Simulation summary

Formula; System; Theory; Remark; Result
substitutional N on the O site in amorphous In-Zn-O (In:Zn = 2:1); at an O site originally bonded to Zn at 1.98 Å, In at 2.12 Å, In at 2.12 Å, In at 2.59 Å; DD-PBE0; "a learned potential made the glass; not checked against measurements, and a related check on crystals missed; a single hole may be bound too weakly; one site in one model"; "(0/+1) CTL below the CBM 0.75 eV; (-1/0) CTL below the CBM 0.84 eV; (0/+1) CTL above the VBM 1.80 eV; (-1/0) CTL above the VBM 1.71 eV"
substitutional N on the O site in amorphous In-Ga-O (In:Ga = 3:1); at an O site originally bonded to Ga at 1.91 Å, In at 2.20 Å, In at 2.21 Å, In at 2.33 Å; HSE06 (relaxed in HSE06); "a learned potential made the glass; not checked against measurements, and a related check on crystals missed; the RPA puts such levels lower in energy; one site in one model"; (-1/+1) CTL below the CBM 0.69 eV
chlorine-on-oxygen substitutional defect in InGaZnO4 (amorphous); at an O site originally bonded to Zn at 1.91 Å, In at 2.16 Å, In at 2.16 Å, In at 2.29 Å; HSE; "a learned potential made the glass; not checked against measurements; one site in one model"; (-1/+1) CTL below the CBM -0.88 eV
N on O's site in amorphous In-Zn oxide (In:Zn = 1:3); at an O site originally bonded to Zn at 2.02 Å, In at 2.11 Å, In at 2.11 Å, In at 2.45 Å; HSE06 (relaxed in HSE06); "a learned potential made the glass; not checked against measurements, and a related check on crystals missed; the RPA puts such levels lower in energy; one site in one model"; (-1/+1) CTL below the CBM 0.54 eV